Computed values

formula; symmetry; theory; remark; result; expt.
Co₂Mn₃TiO₈; C2/m, no. 12; r²SCAN; -; "largest atomic moment 3.92 μB; magnetisation 0.54 T; size of the spin polarisation at Fermi level 100 %; lead of parallel spins over the best other order -107 meV per magnetic atom"; -
Rb2CoPdF6; Fm-3m; r2SCAN+U; -; energy of formation -2.4 eV/atom; -
trirutile-type magnesium bismuthate; -; r2SCAN+rVV10; -; "shear modulus 70 GPa; Young's modulus 181 GPa"; -
CdI2-type magnesium chloride; -; HSE06; -; calculated band gap 6.9 eV; MgCl2 (R-3m): band gap = 9.2 eV
Ba₂TcO₄; I4/mmm, no. 139; r²SCAN; -; "largest atomic moment 1.54 μB; magnetisation 0.00 T; lead of parallel spins over the best other order -271 meV per magnetic atom"; -
NaTi₂O₄; P2/m, no. 10; r2SCAN+U; -; "density 3.49 g/cm³; energy above competing phases 51 meV/atom"; -
PrGa₂; P6/mmm, no. 191; r²SCAN; 4f moments left out; net moment 0.0 μB/atom; -
Lu₂Os₃Be; P6₃/mmc, no. 194; r²SCAN; -; net moment 0.0 μB/atom; -
Ba₃Pd₂O₅; Immm, no. 71; HSE06; -; calculated band gap 1.2 eV; -
CoAs2O6; P-31m; r2SCAN+U; -; "shear modulus 86.1 GPa; Young's modulus 221 GPa"; -
V₄CrC₄; I4/m, no. 87; r²SCAN; -; energy of formation -0.5 eV/atom; -
BaV2O4; P21/m; r²SCAN; -; "largest atomic moment 1.43 μB; magnetisation 0.00 T; lead of parallel spins over the best other order -36 meV per magnetic atom"; -